Simulation summary

Nb impurity at the Σ9 (114)[1-10] symmetric tilt grain boundary in body-centered cubic Mo, on a Mo site at a distance of 1.9 Å from the grain boundary plane, 1 solute atom per 0.84 nm² of boundary | r²SCAN (remark: this method missed its lab check) | solute segregation energy, referenced to a substitutional site in bulk Mo (negative values favour segregation): 0.10 eV
interfacial Pd at coincident Mo(001)/TiN(001), one solute per 0.79 nm² of interface, lattice-matched at 8:9 surface cells with a 45° twist, mismatch strain of -0.7% and -0.7% taken up by TiN | RPBE (remark: not checked against measurements; an idealized interface, with no sites tried inside the TiN) | lowest segregation energy, referenced to a substitutional site in bulk Mo (negative values favour segregation): -2.39 eV
rhenium at the coincidence-lattice interface of molybdenum (110) with the (0001) face of β-phase Si3N4, solute occupying an Mo site 3.1 Å from the interface plane, one per 1.05 nm², surface cells matched 15:2, rotated by 19.5°, Si3N4 strained 3.6% and 1.5% | r²SCAN (remark: not checked against measurements; an idealized interface, with no sites tried inside the Si3N4) | solute segregation energy, referenced to a substitutional site in bulk Mo (negative values favour segregation): -0.09 eV
S at the coincidence interface of Mo(110) with O-terminated α-quartz SiO2(0001), one solute atom per 1.19 nm², matched at 17:6 surface cells, rotated by 4.7°, SiO2 strained by -0.9% and -4.3% | GGA-PBEsol (remark: not checked against measurements; an idealized interface, with no sites tried inside the SiO2; the partner has distorted) | lowest segregation energy, referenced to a substitutional site in bulk Mo (negative values favour segregation): -2.20 eV